First-principles data

We ran PET-OMat-S (machine-learned potential) on PbMgSeTe in R3m and found that its lowest optical phonon at the zone centre (negative if imaginary) is 58.77 cm⁻¹.
When monoclinic Cr7W in P2/m is calculated with PET-OMat-S (machine-learned potential), the lowest optical phonon at the zone centre (negative if imaginary) is 121.4 cm⁻¹.
We ran GFN1-xTB (tight binding) on wurtzite InAs in P63mc (+1% biaxial strain in the (11-20) plane) and found that its lowest optical phonon at the zone centre (negative if imaginary) is 17.02 cm⁻¹.
When rhombohedral NiCoFe2 in R-3m is calculated with SevenNet-0 (machine-learned potential), the lowest optical phonon at the zone centre (negative if imaginary) is 80.81 cm⁻¹.
We ran PBEsol on trigonal NbLiO3 and found that its lowest optical phonon at the zone centre (negative if imaginary) is 149.1 cm⁻¹ and its mean electronic relative permittivity is 5.482. Measurements on it find an electronic permittivity of 4.5 (single crystal, at 1060 nm, square of refractive index at 1.06 um).
When nickeline (NiAs) is calculated with r²SCAN, the lowest optical phonon at the zone centre (negative if imaginary) is 117.1 cm⁻¹.
We ran PBE on brookite (TiO2) (-1.5% biaxial strain parallel to (100)) and found that its lowest optical phonon at the zone centre (negative if imaginary) is 116.2 cm⁻¹.
When trigonal Al3As2Sb in P3m1 is calculated with PET-MAD-S 1.6 (machine-learned potential), the lowest optical phonon at the zone centre (negative if imaginary) is 55.67 cm⁻¹.
When monoclinic Zn5Se2Te3 in Cm is calculated with PET-OMAD-S (machine-learned potential), the lowest optical phonon at the zone centre (negative if imaginary) is 47.95 cm⁻¹.
When orthorhombic Ru2CTe in Pmn21 is calculated with PET-OMAD-S (machine-learned potential), the lowest optical phonon at the zone centre (negative if imaginary) is 67.82 cm⁻¹.
We ran PET-OMAD-S (machine-learned potential) on tetragonal Pb4C3Ge in P-4m2 and found that its lowest optical phonon at the zone centre (negative if imaginary) is 38.97 cm⁻¹.
We ran MACE-MPA-0 (machine-learned potential) on rhombohedral Zr3Ge3N8 in R3 and found that its lowest optical phonon at the zone centre (negative if imaginary) is 87.27 cm⁻¹.
We ran PBEsol on tetragonal Bi2O2Se in I4/mmm and found that its lowest optical phonon at the zone centre (negative if imaginary) is 55.52 cm⁻¹.
We ran r²SCAN on SrIn2As2 in P63/mmc and found that its lowest optical phonon at the zone centre (negative if imaginary) is 32.51 cm⁻¹.
We ran EAM (force field) on Co4TiAl3 in Im-3m and found that its lowest optical phonon at the zone centre (negative if imaginary) is -61.71 cm⁻¹.
We ran PET-OMat-S (machine-learned potential) on L12 ScAl3 in Pm-3m (+1.5% biaxial strain in the (001) plane, other dimensions held) and found that its lowest optical phonon at the zone centre (negative if imaginary) is 213.8 cm⁻¹.